Simulation summary

Experimentally, La2Si2O7 (phase not stated) has a refractive index of 1.762 (at 589 nm, greatest principal value). Within r2SCAN+D3(BJ)-ATM, La2Si2O7 [P21/m] is found to have a min. optical phonon freq. at Γ (imag. as negative) of 55.30 cm-1, a ⟨ε_∞⟩ of 3.152 and a n_∞ (orientational average) of 1.775.
SiGeCO6 [P2] was studied in SevenNet-0+D3(BJ) (machine-learned potential), where its cell volume per atom equals 12 Å^3/atom.